r²SCAN gives palladium aluminum silicide (Pd₂AlSi) in P2₁/c an average nearest-neighbor distance at the 8-coordinate Si site of 2.546 Å.